Simulation summary

According to DFT (PBE), KYCr2O6 (P4/mmm, no. 123) has a net magnetization of 0.4 μB per atom.

At the PET-OMat-S (machine-learned potential) level, PdMnTe2Se2 (P2/m) shows a compression modulus of 34 GPa.

According to PET-OMat-S (machine-learned potential), CoPdB (Ima2, no. 46) (remark: without LO-TO splitting) has a highest-frequency Γ mode without LO–TO splitting of 461 cm⁻¹.

At the DFT (PBEsol) level, ErYInCd (F-43m, no. 216) shows a mass per unit volume of 7.892 g/cm3, an average nearest-neighbor distance ⟨dNN⟩ of 3.209 Å, a lattice parameter a of 7.410 Å and a ⟨d⟩ from the In site to its 8 NNs of 3.209 Å.

At the MACE-MPA-0 (machine-learned potential) level, Au2GeP2 (Cmcm, no. 63) shows a V/N of 20 Å3/atom.

According to DFT (PBE), In3AlP2N2 (Imm2) has a configurational energy (Amm2 ordering taken as zero) of -13.58 meV atom⁻¹.

At the HSE06@PBE level, a two-dimensional crystal of SnSb2Te4 shows an ionization energy of 4.8 eV.

At the r2SCAN meta-GGA level, Sr3Si2P4 (C2/c) shows a formation energy from the elements of -1.0 eV atom⁻¹.